First-principles data

SiHF3 adsorbed on Ni/Si-terminated NiSi(111)
functional: rev-vdW-DF2
ΔZPE_ads: 0.02 eV
net Bader charge of the adsorbate: -0.05 e
Δφ on adsorption at 1.16 nm² per adsorbate: 0.00 eV
upper end of the adsorbate's harmonic vibrational spectrum: 2300 cm⁻¹